Calculated properties

| crystal | symmetry | functional | energy to give off O2 [eV per molecule] | mass that the first step gives off as O2 [%] |
|---|---|---|---|---|
| KTlO₂ | R-3m | DFT-r2SCAN | 2.74 | 5.8 |